RPBE at r²SCAN's lattice gives H in an interstitial position next to H in an interstitial position in α-Al2O3 [#167] (charge 0, Ci symmetry, local vibrational mode: the 3rd highest of 5, a hindered rotation of H2, far from harmonic) an ω_harm of 1257 1/cm. transition-state theory on rev-vdW-DF2//r²SCAN+rVV10 gives the reaction MoO2Br2 → MoO2Br* + Br* (with one of the surface's OH pulled off it and onto the Mo) on Cu2O(100) with bridging OH at an areal density of 5.6/nm², standing in for copper's native oxide (1.43 nm² periodic slab, gas held at 10 Pa) (remark: this method missed its lab check on sticking probabilities; an electron probably moves on adsorption; its electronic state is in doubt) an activation energy for reaction out of the adsorbed state from the Arrhenius equation at 250 °C of 0.32 eV, a log10 of the surface reaction rate constant relative to the adsorbed state, k in s⁻¹, T = 250 °C of 9.7 and a log10 of the forward rate per site in s⁻¹ at 250 °C, ignoring the reverse reaction of 3.7. r2SCAN meta-GGA gives substitutional Be in Si (most stable configuration of each charge state) a lowest principal value of the defect elastic dipole, q = -1, Fermi energy at the valence-band maximum (expansion positive) of -8.9 eV, an intermediate principal value of the elastic dipole tensor (positive = expansive) for charge state -1, Fermi level at the VBM of -1.7 eV and a most positive principal value of the elastic dipole tensor for charge state -1, Fermi level pinned at the VBM (positive for an expansive defect) of -1.7 eV. CCSD(T)//ωB97X-D3(BJ) predicts that gaseous SiH2(NMe3) (name: dihydrido(trimethylamine)silicon) (remark: not checked against measurements) has a vertical ionization potential of 7.23 eV and an ionization energy (adiabatic) of 6.60 eV. transition-state theory on HSE06-D3(BJ)//r²SCAN+rVV10 predicts that the reaction SiH4(g) → SiH3* + H* (dissociative adsorption; SiH3 goes to the C atom and H to the Si atom) at the two atoms of one dimer (bare Si and bare C) on clean silicon (001) surface with a 2×1 reconstruction (in-plane supercell area 2.36 nm²) (remark: r2SCAN+rVV10 missed its lab check on barriers) has a log k (base 10, s⁻¹) referenced to the adsorbed state, T = 1000 °C of 11.5. r2SCAN meta-GGA predicts that Al-doped Σ9 (221)[1-10] symmetric tilt grain boundary of fcc Rh (X_Rh substitutional at the GB, distance to GB plane 0.6 Å, one X atom per 0.87 nm²) (remark: this method missed its lab check) has a segregation energy from substitutional solution in bulk rhodium (negative when the solute is bound) of 0.02 eV. transition-state theory on r²SCAN+rVV10 (no better than guessing on published processes) gives the initial uptake of (cyclopentadienyl)tris(dimethylamido)hafnium after the inhibitor aniline (100 Pa; a full layer wherever it stays) on bare Cu(111) surface relative to amorphous SiO2 with 4.1 OH nm⁻² (precursor pressure of 10 Pa) (remark: this method missed its lab check on sticking probabilities; first steps on ideal surfaces, not a film's selectivity; one patch of a glass that a learned potential made; the slab has a lower form; this approach missed its lab check on selectivity; uptake on Cu(111) is rough) a base-10 logarithm of the uptake rate on Cu(111) relative to SiO2 at 350 °C of -0.8. r2SCAN meta-GGA predicts that Zn migration by the vacancy mechanism in wurtzite GaN [P63mc] (path: the lowest for long-range travel within one plane, on Ga's site, paired with a vacancy of Ga, charge -4) (remark: the pair may not be bound; a rival form or path lies close; not checked against measurements) has a pressure derivative of the migration barrier, dE_m/dP of -2.4 Å³, a biaxial strain sensitivity of the activation energy for migration, (001) plane, tension positive of 60 meV/%, a min. dE_m/dε over orientations (uniaxial stress ∥ [100], tensile ε > 0) of -46 meV/% and a largest (most positive) strain coefficient of the migration energy among orientations, under uniaxial tension along [100] of 123 meV/%. transition-state theory on optB88-vdW//r²SCAN+rVV10 predicts that tricarbonyl(trimethylenemethane)ruthenium adsorbed on a full inhibitor layer of bis(dimethylamino)dimethylsilane (bound by SiMe2(NMe2)2 → SiC6H17N2* + ½ H2; 1.2 per nm²), less one molecule per cell, on clean Pt(111) (in-plane cell area 1.67 nm²) (remark: not checked against measurements; with estimated vibrations) has an Arrhenius desorption activation energy of the intact molecule at 250 °C of 3.42 eV, a common logarithm of k_des in s⁻¹ for the molecularly adsorbed species leaving intact at 150 °C of -21.8, a common logarithm of k_des in s⁻¹ for the molecularly adsorbed species leaving intact at 250 °C of -14.0 and a common logarithm of k_des in s⁻¹ for the molecularly adsorbed species leaving intact at 350 °C of -8.8. r²SCAN+rVV10 predicts that a surface Ru atom (bonded to H, 6 Al and 4 Ru, and to Si of the adsorbate; 0.2 Å above the adsorbate-free surface's top heavy atom) beside reacted SiH(NMe2)3 (split into C6H18N3Si (on Ru) and H (on Ru)) on bare RuAl(110) (coverage 1.00 per nm²) (remark: other products may be lower) has a d_Ru-H of 1.75 Å, a d_min(Ru–Al) of 2.57 Å, a maximum bond distance r_max(Ru–Al) of 2.71 Å, a smallest bonded Ru–Ru distance of 2.95 Å, a max. Ru-Ru bond distance of 3.08 Å and an interatomic distance of the Ru-Si bond (substrate to adsorbate) of 2.35 Å. r²SCAN+rVV10 gives one H2 molecule in BPSG dielectric containing three boron and two phosphorus atoms per 14 silicon atoms (represented by Si28B6P4O75) (at the bottleneck window of one cell, a ring made up of 5 Si, 3 B, 2 P and 10 O, centered 1.93 Å from the nearest atom of the guest-free glass, shortest contact r(H···O) = 2.23 Å) (remark: not checked against measurements; the glass is a bond-switching model) a bottleneck energy of the easiest permeation path through the glass, relative to the permeant in vacuum of 0.38 eV, a bottleneck energy of the easiest diffusion path through the glass, relative to the most stable site of 0.54 eV and a ZPE correction to the permeation barrier of 0.15 eV. ωB97M(2)//PBE0-D3(BJ) gives the gas-phase reaction Si(NMe2)3(dmae) → Si(NMe2)3 + dmae (dmae: 2-dimethylaminoethoxo) (remark: not checked against measurements) a reaction enthalpy for bond cleavage at 298 K of 506.6 kJ/mol.